Computed values

At the r2SCAN level, SrHg3Ti4O12 in No. 204 (remark: with spin-orbit coupling) shows an E_compound − E_competing phases of 47 meV atom⁻¹.
At the r2SCAN level, BaReOs3Si4 in No. 8 shows an E_compound − E_competing phases of 77 meV atom⁻¹ and a DOS at the Fermi level of 0.44 per eV per atom.
According to r2SCAN, Fr2Rb2Se in No. 166 has an E_compound − E_competing phases of 67 meV atom⁻¹ and a DOS at the Fermi level of 0.49 per eV per atom.
At the HSE06 level, SrMg2N2 in No. 164 shows an E_compound − E_competing phases of -22 meV atom⁻¹.
According to r2SCAN, Ni9In7Ga2 in No. 191 has an E_compound − E_competing phases of 0 meV atom⁻¹ and a DOS at the Fermi level of 0.41 per eV per atom.
At the r2SCAN+rVV10 level, LaIn5I8 in No. 82 shows an E_compound − E_competing phases of 39 meV atom⁻¹.
At the r2SCAN level, YSb3Se6 in No. 14 shows an E_compound − E_competing phases of 26 meV atom⁻¹.
At the r2SCAN level, LiAgGe2Cl6 in Pa-3 shows an E_compound − E_competing phases of 22 meV atom⁻¹.
According to r2SCAN, NaCaTiTaO6 in No. 7 has an E_compound − E_competing phases of 12 meV atom⁻¹.
At the r2SCAN level, AgGeSbSe3 in No. 9 shows an E_compound − E_competing phases of 30 meV atom⁻¹.
At the r2SCAN level, NiSc4N3 in No. 99 shows an E_compound − E_competing phases of 48 meV atom⁻¹ and a DOS at the Fermi level of 0.19 per eV per atom.
At the r2SCAN+rVV10 level, Zn2InAsSe2 in No. 44 shows an E_compound − E_competing phases of 40 meV atom⁻¹.
At the r2SCAN+rVV10 level, ZnAlAsSe in No. 25 shows an E_compound − E_competing phases of 40 meV atom⁻¹.
According to r2SCAN, ordered LiMg0.5Hg0.375Zn0.125P in No. 81 has an E_compound − E_competing phases of 30 meV atom⁻¹.
At the r2SCAN+rVV10 level, MgRhTe in No. 216 (remark: with spin-orbit coupling) shows an E_compound − E_competing phases of 102 meV atom⁻¹.
At the r2SCAN+rVV10 level, Cs2NiTe2 in Pbam shows an E_compound − E_competing phases of 32 meV atom⁻¹.